Simulation summary

formula; space group; case; method; result
Ba2Ni6As5; I4/mmm; -; r2SCAN; mean atomic volume 18.4 Å³ per atom
BeIn2Se4; I-42m; -; G0W0 with spin-orbit coupling; computed band gap 2.22 eV
Ni7Pt3; Pmm2; -; r2SCAN; mean atomic volume 12.2 Å³ per atom
Ni2Ga2Ge(10-10) slab; P-3m1; spin-restricted; r2SCAN; specific surface energy 1.04 J/m²